Calculated properties

We ran DFT-r2SCAN on an O atom (bonded to 4 In; 3.50 Å from the defect) at interstitial H (charge +1; as a hydroxyl; nearest metals Zn at 2.5 Å, In at 2.6 Å, In at 2.6 Å, Zn at 2.7 Å and In at 2.8 Å) in amorphous indium-zinc oxide (2:1 In:Zn) (remark: not checked against measurements; a learned potential made the glass; without the cell's charged background, about 0.2 eV higher per unit of positive charge; with the core hole its sign may differ) and found that its initial-state O 1s core-level shift (CLS) from the mean O binding energy in the defect-free film is 0.07 eV and its initial-state chemical shift of the O 1s XPS binding energy from the same atom's defect-free value is 0.35 eV.
We ran DFT-r2SCAN on an O atom (bonded to 3 Ga; 3.23 Å from the defect) at an O vacancy holding one H (charge -1; as H on metal; the missing O was bonded to 3 Ga; nearest metals Ga at 1.4 Å, Ga at 1.7 Å, Ga at 2.1 Å, Ga at 3.1 Å and Ga at 3.5 Å) in non-crystalline Ga₂O₃ (remark: not checked against measurements; a learned potential made the glass; metals trap two of the electrons; without the cell's charged background, about 0.2 eV higher per unit of positive charge; with the core hole its sign may differ) and found that its initial-state O 1s core-level shift (CLS) from the mean O binding energy in the defect-free film is 0.05 eV and its initial-state chemical shift of the O 1s XPS binding energy from the same atom's defect-free value is -0.09 eV.